DFT results

compound & case & theory & remark & distance covered in the barrier-crossing hop [angstrom] & largest net host-atom displacement for the hop across the barrier [angstrom] & barrier height of that single hop above the higher of its two minima, at coarser numerical settings [eV] & ΔE‡ for that one hop from the deeper to the shallower site (coarser settings) [eV] \\
\hline
amorphous phase of As2Se3 & one H2 molecule, at the migration bottleneck of one glass model, centred 1.52 Å from the nearest atom before gas insertion, tightest contact 2.63 Å from guest H to host Se & r2SCAN+rVV10 & a learned potential made the glass & 3.0 & 1.1 & 0.11 & 0.13 \\
amorphous phase of GeSe & one He atom, at the migration bottleneck of one glass model, centred 2.15 Å from the nearest atom before gas insertion, tightest contact 2.60 Å from guest He to host Se & r2SCAN+rVV10 & a learned potential made the glass & 4.9 & 0.2 & 0.20 & 0.39 \\